First-principles data

Q: What does hybrid DFT (HSE06) give for a neutral Zn-on-Cd antisite (ZnCd) in MgCdZn2Se4 (magnesium cadmium zinc selenide) (Pmm2) (relative to the pure elements, supercell of 32 atoms)?
A: The formation energy is -0.19 eV.